Simulation summary

compound, functional, remark, result
Fm-3m Au(110) on F-43m CuI(110), r2SCAN+rVV10, -, shortest distance across 2.54 Å; interface dipole 0.0289 eV
"BeSe(110) on AlAsO4(10-12), coincidence cell 2", r2SCAN+rVV10, -, shortest distance across 1.50 Å
Im-3m Fe(110) on F-43m BeTe(110), r2SCAN+rVV10, -, shortest distance across 2.32 Å; interface dipole 0.847 eV
YPt2(110)/AlN(11-20) interface, r2SCAN+rVV10 with HSE06 band edges, this method failed a lab check: a barrier's change between two metals on one substrate, electron barrier 2.86 eV; hole barrier 2.78 eV